According to r2SCAN, C9CsNb18O6 (No. 162) has a density of 6.62 g/cm³, an energy above competing phases of 15 meV/atom, a cohesive energy of 7.16 eV/atom and a states at Fermi level of 0.30 per eV per atom.
According to r2SCAN, N3Ti2Zr2 (No. 166) has a density of 6.17 g/cm³, an energy above competing phases of 63 meV/atom, a cohesive energy of 6.71 eV/atom and a states at Fermi level of 0.40 per eV per atom.
According to r2SCAN, Ge3Sc5 (No. 193) has a shear modulus of 73 GPa and a Young's modulus of 172 GPa.
At the r2SCAN level, the (110) facet of In2O7Sn2 (No. 227) shows a surface energy of 1.35 J/m2.
According to r2SCAN+rVV10, ordered CsSn0.5Ge0.5Br3 (No. 146) has a formation energy of -1.29 eV/atom.
According to r2SCAN+U, copper titanate (No. 2) has a density of 5.04 g/cm³ and an energy above competing phases of 40 meV/atom.
According to PBEsol, Mo7C6 (Imm2) has a volume of 10.6 Å³/atom.
At the r2SCAN level, AlO12P3W (No. 148) shows a formation energy of -2.50 eV/atom.